Calculated properties

Formula	Space group	Case	observed	Method	Remark	Electron affinity [eV]
CdCl2	R-3m	sheet, 1 layer	-	LAK	-	3.59
Cd2PCl	R3m	(11-20)-oriented surface, d_slab = 10.8 Å	-	r²SCAN	-	3.92
2H-SiC	P63mc	(10-10) surface, 13.3 Å film, hydrogen-capped	-	PBE	-	2.34
cubic double perovskite Ba2YTaO6	-	(110)-oriented surface, d_slab = 12.0 Å	-	PBE	-	2.84
galena (PbS)	-	(001)-oriented surface, d_slab = 14.7 Å	PbS (Fm-3m): electron affinity 4.6 eV (300 K)	PBEsol	-	3.65
ordered In0.25Ga0.75As0.25P0.25Sb0.5	Cm	(010)-oriented surface, d_slab = 10.5 Å	-	r²SCAN	-	4.05
ordered Ga0.2Al0.8As	Imm2	(100)-oriented surface, d_slab = 8.0 Å	-	HSE06@PBE	-	3.92
NaNO2	Imm2	(100)-oriented surface, d_slab = 7.1 Å	-	PBE+D2	-	3.08
hexagonal La2O3	-	(0001)-oriented surface, d_slab = 18.1 Å	La2O3 (P-3m1): electron affinity 1.9 eV	HSE06@PBE	-	0.92
β-NaS	P63/mmc	(11-20) surface, 4.5 Å film	-	PBEsol	-	1.99
chalcostibite CuSbS2	Pnma	(100)-oriented surface, d_slab = 9.0 Å	CuSbS2 (Pnma): electron affinity 3.43 eV (XPS)	r²SCAN	-	4.72
NaYbS2	R-3m	(11-20)-oriented surface, d_slab = 5.8 Å	-	r²SCAN	4f levels left out	2.61
InAgTe2	P-421m	(100)-oriented surface, d_slab = 3.7 Å	-	r²SCAN	-	4.46
antifluorite K2Se	Fm-3m	(111)-oriented surface, d_slab = 12.9 Å	-	HSE06@PBE	-	1.08
diamond cubic Si	-	(111)-oriented surface, H-capped slab of thickness 6.3 Å	-	r²SCAN	-	3.43
ordered SnS0.5Te0.5	R-3m	(11-20)-oriented surface, d_slab = 4.3 Å	-	PBEsol	-	3.70
NaZnSb	P4/nmm	(100)-oriented surface, d_slab = 11.0 Å	-	RPBE	-	3.06
wurtzite CdS	P63mc	(10-10)-oriented surface, d_slab = 7.3 Å	CdS (P63mc): electron affinity 4.5 eV (approximate value)	PBE+D3(BJ)	-	4.35
γ-GaSe	R3m	sheet, 1 layer	GaSe (phase not stated): electron affinity 3.35 eV	r²SCAN+rVV10	-	3.65
GeSb2Se2Te2	Cm	2D sheet, 1 ML	-	PBE	doubtful	5.31
zinc-blende Si0.5Ge0.5	-	(110)-oriented surface, H-capped slab of thickness 11.9 Å	-	PBE	-	3.49
PbHgSeTe	P63mc	sheet, 2 layers	-	HSEsol	doubtful: the step to a band edge, which was taken from another method's bands, may not hold here	5.37
AgAsO2	C2	(001)-oriented surface, d_slab = 6.3 Å	-	r²SCAN	-	2.64
ZrGeO4	C2/m	(100) surface, 11.2 Å film	-	PBEsol	-	3.39